Formula	Space group	Case	Method	Remark	Result
Ge(110) surface covered with adsorbed hydrogen	-	reaction SiH2Cl2(g) + H* → SiHCl2* + H2(g) (exchange with a surface group; the two bonds swap partners) at a surface Ge atom, periodic surface cell, 1.36 nm²	ωB97M-V//r2SCAN+rVV10 with a CCSD(T) cluster correction	not checked against measurements	adsorption energy before reaction (negative if bound) -0.27 eV; reaction energy (from the separated reactants to the separated products) -0.36 eV; reaction energy (from the separated reactants to the adsorbed products, before desorption) -0.41 eV; desorption energy of the gaseous product 0.05 eV
GaAs (F-43m) at 6.25% N occupancy of the As site (1.4×10²¹ N atoms per cm³)	-	neutral dopants arranged periodically, fixed undoped r2SCAN cell, without spin-orbit interaction	HSE06 on r2SCAN geometries	not checked against measurements	dopant scattering potential for electrons (rms matrix element times cell volume, between states 1.11 Å⁻¹ apart and 0.41 eV from the band edge) 110 eV Å³
near-interface Si dangling-bond defect backed by one Si and two O in SiO$_2$ on Si(001) (model 2)	-	depth in a-SiO$_2$ = 0.9 Å, relative to interface 1	DFT-HSE06	one site in one model; shallow levels aren't counted; the defect moves or rebonds away from this site	stable charge across the gap of Si 1 e
C	Fd-3m	Tc on C's site, in its lowest form at each charge	DD-r2SCAN	-	isotropic principal value of the elastic dipole (positive if it expands the crystal) (charge -1, Fermi level at the valence band top) 39.2 eV
gas-phase dissociative ionization e⁻ + SiPh(OMe)2 → Si(OMe)2⁺ + Ph + 2 e⁻	-	-	r2SCAN-D4//ωB97X-D3(BJ)	not checked against measurements	thermochemical threshold energy at 0 K 10.48 eV
amorphous SiO$_2$ with 4.1 OH/nm²	-	reaction [C2H3O2]* + HfCp(NMe2)3 → NMe2* + [C2H3O2]Hf(C5H5)(NMe2)2 (HfCp(NMe2)3 = (cyclopentadienyl)tris(dimethylamido)hafnium) at a full inhibitor layer of acetic acid (bound by AcOH + OH* → C2H3O2* + H2O; 3.4 per nm²), less one molecule per cell,, simulation cell cross-section 1.45 nm²	r2SCAN+rVV10	not checked against measurements; one patch of a glass that a learned potential made; the slab has a lower form	reaction energy (from the separated reactants to the adsorbed products) -0.95 eV
CHCHCHCHCCC + O → CCHCHCHCCC + OH reaction with all species adsorbed on Mo(110)	-	-	rev-vdW-DF2	-	C-H distance in the transition state (breaking bond) 1.57 Å; H-O distance in the transition state (forming bond) 1.20 Å; magnitude of the transition state's imaginary frequency (rigid slab) 1324 cm-1; net Bader charge on the adsorbate in the transition state -3.35 e; zero-point correction to the forward barrier -0.09 eV
gas-phase reaction V(OSiMe3)4 → V(OSiMe3)3 + OSiMe3	-	-	r2SCAN-D4//PBE0-D3(BJ)	not checked against measurements	bond dissociation enthalpy at 298 K 418.3 kJ/mol
a-InGaZnO$_4$ cooled at a rate of 270 × 10¹² K/s	-	Zn atom (neighbours O at 1.83, 1.88 and 1.97 Å; nearest metal Zn at 2.80 Å; 2.24 Å from the defect) at interstitial H (charge +1; as a hydroxyl; nearest metals Zn at 2.2 Å, Ga at 2.4 Å, Zn at 2.6 Å, Zn at 2.7 Å and In at 2.7 Å)	HSE06 on r2SCAN geometries	such values missed their lab check; a learned potential made the glass	quadrupole coupling C_Q of ⁶⁷Zn 50.5 MHz; field-gradient asymmetry η 0.66
TaN	P-6m2	unsupported nanowire of diameter 0.87 nm with its axis along [0001], made, wire stoichiometry Ta$_8$N$_8$, 16 atoms in the 1D unit cell, temperature 300 K, axial current flow	DFT-r2SCAN	not checked against measurements; magnetic here, unlike the bulk, perhaps spuriously; another spin state competes	ballistic conductance 3.78 G₀; ballistic conductance per cross-sectional area 0.490 ×10¹⁵ S/m²; ratio to the bulk's ballistic conductance per area 20.8; ratio to the bulk's conductivity (at the same constant relaxation time) 34.0; share of the ballistic conductance in the majority spin channel 34 %
amorphous gallium zinc oxide (Ga:Zn = 2:1 in atomic ratio) with interstitial hydrogen	-	-	DFT-r2SCAN	a learned potential made the glass; not checked against measurements; in r2SCAN it would probably ionise first at some sites	standard deviation over sites of the lowest single-hop barrier (charge -1, H moves among the metals) 0.30 eV
gaseous OPh⁻	-	singlet, anion of: phenoxyl radical	ωB97X-D3(BJ)	-	Hirshfeld charge on the O atom -0.46 e; Hirshfeld charge on the C atom that bears no H 0.00 e; least positive Hirshfeld charge on one CH group -0.15 e; most positive Hirshfeld charge on one CH group -0.08 e
aqueous Ge-H bond breaking on germanium (Ge(GeH$_3$)$_2$F-H cluster) with HF as the etching species	-	with 3 extra explicit water molecules and 1 M etchant, via an associative route	LC-ωPBE-D3(BJ)/SMD//B3LYP-D4	this method missed its lab check	Gibbs energy of the reactant complex relative to the separated reactants (25 °C) 26.4 kJ/mol; Gibbs energy of the intermediate relative to the separated reactants (adduct, 25 °C) 44.0 kJ/mol; Gibbs energy of the second transition state relative to the separated reactants (Ge-H breaks and H transfer, 25 °C) 126.6 kJ/mol; Gibbs energy of the product complex relative to the separated reactants (25 °C) 7.5 kJ/mol
TaSe$_3$	P2$_1$/m	crystal structure from r2SCAN, cell edges b, a, c in order of increasing length	PBEsol + Boltzmann transport with a constant mean free path	not checked against measurements; without dispersion, so weakly bound layers or chains may lie too far apart	transverse orbital magnetoresistance Δρ/ρ (averaged over three axes, with field times mean free path at 100 T nm) 3.7 %; transverse orbital magnetoresistance Δρ/ρ (averaged over three axes, with field times mean free path at 1000 T nm) 110 %; longitudinal orbital magnetoresistance Δρ/ρ (averaged over three axes, with field times mean free path at 100 T nm) 1.9 %; longitudinal orbital magnetoresistance Δρ/ρ (averaged over three axes, with field times mean free path at 1000 T nm) 35 %
polar orthorhombic (Pca21) ZrO$_2$ with Ga on 3.12% of the cation sites and Nb on 3.12% of the cation sites	-	fully relaxed at zero stress, one Zr$_{30}$GaNbO$_{64}$ special quasirandom structure, uniform switching path that exchanges the polar and spacer layers	r2SCAN+rVV10	not checked against measurements; the band's highest image may be no saddle; another path to the same state is lower	switching barrier 86.7 meV per formula unit
Ge-doped SnO$_2$ (P42/mnm, 6.25% of Sn sites substituted, 1.7×10²¹ cm⁻³)	-	neutral dopants arranged periodically, fixed undoped r2SCAN cell, without spin-orbit interaction	HSE06 on r2SCAN geometries	not checked against measurements	dopant scattering potential for electrons (rms matrix element times cell volume, between states 0.82 Å⁻¹ apart and 1.90 eV from the band edge) 5 eV Å³
polar o-HfO$_2$ with 3.12% of the cations replaced by Mg and 1.56% of the O sites left vacant as compensation	-	(001) film, -1% biaxial strain, Hf$_{31}$MgO$_{63}$ SQS cell, single domain, axis 1 = long axis, axis 3 ∥ P (fluorite reference)	DFT (LDA)	not checked against measurements	elastic constant C44 91 GPa; elastic constant C55 98 GPa; elastic constant C66 139 GPa
otherwise bare Si(001)-(2×1) strained −3.0% in plane	-	reaction SiH2* → SiH* + H* (decomposition of an adsorbed fragment; the group's H moves to a surface Si atom that is two bonds from its site) bridging the two atoms of one dimer (Si and Si), periodic surface cell, 2.22 nm²	HSE06-D3(BJ)//r2SCAN+rVV10	not checked against measurements; the path was followed in a higher electronic state	reaction energy 0.18 eV
Nb	Im-3m	Sc at a substitutional site ($\mathrm{Sc_{Nb}}$)	RPBE + defect scattering theory	-	residual resistivity in the dilute limit 2.52 μΩ cm per at.%
interstitial O in amorphous In-Ga oxide (In:Ga = 1:2)	-	at a site where it rests at charge 0 as a peroxide ion, with O bonded to Ga at 2.01 Å, Ga at 2.10 Å, In at 2.45 Å, and O bonded to Ga at 1.94 Å, In at 2.33 Å	HISS	a learned potential made the glass; not checked against measurements, and a related check on crystals missed; a single hole may be bound too weakly; one site in one model	effective correlation energy U -1.14 eV
gas-phase dissociative ionization e⁻ + NbO(OMe) → Nb(OMe) + O⁺ + 2 e⁻	-	-	CCSD(T)//ωB97X-D3(BJ)	not checked against measurements; a large triples correction	thermochemical threshold energy at 0 K 21.16 eV
gas-phase reaction e + CF$_3$CH$_2$CF$_3$ → CF$_3$CH$_2$CF$_2$ + F⁺ + 2e	-	parent molecule: 1,1,1,3,3,3-hexafluoropropane	PBE0-D3(BJ)//ωB97X-D3(BJ)	-	thermochemical threshold energy at 0 K 22.62 eV
cleavage of free As(SH)$_3$⁺ into As(SH)$_2$ and SH with the charge remaining on As(SH)$_2$	-	-	ωB97M-V//ωB97X-D3(BJ)	not checked against measurements	dissociation energy at 0 K 1.08 eV
gaseous MnO2⁺	-	triplet, cation of: manganese dioxide	r2SCAN-D4//ωB97X-D3(BJ)	the singlet is spin-contaminated, so the true gap is probably about twice this; a ground state's spin is unsure	electronic energy of the singlet relative to the triplet 0.20 eV